Computed values

At the HSE06 level, Mn3Al2Si in Cmmm shows a magnetization M of 1.81 μB per atom. At the r2SCAN level, Pd2Ni12CuAg in Cmmm (remark: doubtful: two programs disagree under PBEsol) shows a magnetization M of 0.57 μB per atom. According to HSE06, Cu2MnZrS4 in Fmm2 has a magnetization M of 0.00 μB per atom. According to r2SCAN, Co2Al5 in R-3m (magnetic moments reversed on every other (11-20) plane) has a magnetization M of 0.00 μB per atom. According to r2SCAN+SOC, LiCrSe2 in R-3m has a magnetization M of 0.75 μB per atom. According to PBEsol, YMnFeGe2 in I-4m2 ((001)-plane biaxial strain: +1.5%) has a magnetization M of 0.56 μB per atom. According to r2SCAN, NpSi2 in C2/c has a magnetization M of 0.00 μB per atom. At the r2SCAN level, WV2O6 in P4_2/mnm shows a magnetization M of 0.44 μB per atom.